Ir2U (space group Fd-3m) / DFT-LDA / net magnetic moment μ 0.26 μB/atom
ordered FeS0.25Te0.75 (space group P4mm), (001) biaxial strain, ε = +3% / DFT-LDA / net magnetic moment μ 0.57 μB/atom
BCoNi (space group Aem2), ε_biax = +1.5% in the (100) plane, all other strains zero / DFT (PBEsol) (remark: doubtful) / net magnetic moment μ 0.22 μB/atom
CrGa2O8Te (space group Cmmm), (001) biaxial strain, ε = +1.2% / DFT (PBEsol) / net magnetic moment μ 0.17 μB/atom
DyGa4LuNi2 (space group Amm2) / DFT (r2SCAN) (remark: not the ground state) / net magnetic moment μ 0.62 μB/atom
gamma-MnS (space group P63mc) / HSE12s (remark: not the ground state) / net magnetic moment μ 2.50 μB/atom
O4TiV (space group I-4m2), (001) biaxial strain, ε = -0.75% / DFT (r2SCAN) / net magnetic moment μ 0.17 μB/atom
ScTiTa2O8 (space group P2), on the lattice of LuScTa2O8 / DFT (r2SCAN) / net magnetic moment μ 0.08 μB/atom